Simulation summary

- Na₂ReBr₆ (sodium hexabromorhenate), free-standing 2D crystal: DFT-PBE magnetic moment per atom 0.33 μB/atom
- WSSe (Pm), free-standing 2D crystal, 2-layer-thick film: PBE+D3(BJ) energy of cleavage 0.59 J m-2